{"compound": "substitutional Ta on the Si sublattice at the (211) twin boundary in C11b MoSi2", "system": "substituting for Si 1.2 Å from the boundary plane, one solute atom per 0.85 nm²", "method": "r²SCAN", "remark": "not checked against measurements", "E_seg vs. substitutional solute in bulk MoSi2 (E_seg < 0: segregation favored) [eV]": -1.03}